DFT results

r²SCAN+rVV10 on rescaled r²SCAN geometries run on CoAl [#221], phosphorus in an interstitial position (Pᵢ), preferred site, P from PH₃ with H₂ evolution (remark: not checked against measurements; run without spin, though r2SCAN would give the crystal moments; the small cell strains the interstitial, raising its energy) finished: E_sol (no ZPE) = 6.23 eV, solution energy including r2SCAN zero-point energy = 6.07 eV